Calculations on FeGeO<sub>3</sub> clinopyroxene (C2/c, no. 15) with r²SCAN-L yield an average DOS within approximately ±0.4 eV of the Fermi level of 0.195 states/eV per atom, a spin polarization near E<sub>F</sub> of -96.82 % and a largest single-site spin moment (m<sub>max</sub>) of 3.617 Bohr magnetons. With r²SCAN, we obtain for the (110) surface of V4Ru3Co (P4/mmm) (4.2 Å film) (remark: doubtful) a nearest-neighbor distance averaged over all atoms of 2.421 angstrom, a slab thickness between the outermost nuclei of 2.124 angstrom and a smallest interatomic separation of 2.369 angstrom. Calculations on IrGaAl4 (I41/amd) with HSE06 yield an average DOS within approximately ±0.4 eV of the Fermi level of 0.286 states/eV per atom. With SevenNet-0 (machine-learned potential), we obtain for monoclinic BiGaO<sub>3</sub> (P2<sub>1</sub>/c, no. 14) (remark: without LO-TO splitting) a highest Γ-point phonon frequency of 582 cm-1. With rMS-RPBEl, we obtain for orthorhombic GaRh<sub>5</sub>S<sub>8</sub> (F222, no. 22) an average DOS within approximately ±0.4 eV of the Fermi level of 0.331 states/eV per atom. Calculations on neutral Ti<sub>Al</sub> (next to 9 Al and 3 Ti) in rhombohedral AgAl<sub>3</sub>Ti (R3m, no. 160) (35-atom host supercell, chemical potentials taken from the elemental phases) with r²SCAN yield an E<sub>form</sub> of -0.5 eV. With HSE06, we obtain for Pt substituting for Co in CoNi3Ge2Si2 (Amm2) (1 in 4) an average DOS within approximately ±0.4 eV of the Fermi level of 0.135 states/eV per atom. Calculations on a neutral Pd vacancy (4-fold site) in SrPd2GaSi (P4/nmm) (40-atom cell, from the pure elements) with PBEsol yield an E<sub>form</sub> of 2.1 eV. With r²SCAN+rVV10, we obtain for Sc substituting for Ti (next to 2 Ir and 6 Ru) in Ti6Ru5Ir (Immm) (1 in 12) (remark: doubtful: it includes the strain energy of another functional's geometry) a substitution energy of 0.0 eV. With PET-MAD-S 1.6 (machine-learned potential), we obtain for monoclinic Ag<sub>4</sub>IrPt<sub>7</sub>Zr<sub>4</sub> (C2/m, no. 12) (two dopants in close proximity) a pair interaction energy (negative = attractive) of 0.006 eV. Calculations on Sr<sub>Hf</sub> (4-fold site) in tetragonal Ge<sub>2</sub>Hf<sub>3</sub> (P4/mbm, no. 127) (sublattice concentration 1/18) with PBEsol yield an average DOS within approximately ±0.4 eV of the Fermi level of 0.632 states/eV per atom. Calculations on the orthorhombic I<sub>2</sub>O<sub>4</sub>Pb<sub>3</sub>Te(010) surface (Amm2, no. 38) (d<sub>slab</sub> = 5.7 Å) with HISS+SOC (remark: doubtful: it includes the strain energy of another functional's geometry) yield a surface formation energy of 0.3 J/m^2. With PBEsol, we obtain for CuCoS2 (R-3m) a cell volume per atom of 16 Å^3/atom. With PBEsol, we obtain for a film, in (101) orientation, of Au<sub>2</sub>Ca<sub>2</sub>La (thickness t ≈ 8 Å (ordered-cell indices), Mg substitution at the outermost Ca sites) a nearest-neighbor distance averaged over all atoms of 2.859 angstrom, a vertical distance between the top and bottom atoms of 6.273 angstrom and a separation between a replacement atom and the closest atom in the rest of the thin film of 2.770 angstrom. Calculations on Pd<sub>Pt</sub> (next to 1 Au and 11 Pt) in tetragonal AuPt<sub>8</sub> (I4/mmm, no. 139) (sublattice concentration 1/24) with SevenNet-0 (machine-learned potential) yield a substitution energy of -0.2 eV. Calculations on the tetragonal Rh<sub>2</sub>YZn<sub>4</sub>(001) surface (P4<sub>2</sub>/mnm, no. 136) (d<sub>slab</sub> = 10.3 Å) with PET-MAD-S 1.6 (machine-learned potential) yield a surface formation energy of 1.4 J/m^2.